hydroxylated (101) face of α-cristobalite SiO₂ with 4.9 OH nm⁻² present as single silanols, band of the O-H stretch of hydrogen-bonded OH bonded to Hf and Si (one mode per cell) at the reacting site before the step O-HfI3* + H → O-HfI2* + HI (earlier: HfI4 binds at O-H and loses I as HI), cell area 1.6 nm² by rev-vdW-DF2 (remark: not checked against measurements) → integrated IR absorption intensity per cell, polarised along the surface normal 0.8 km/mol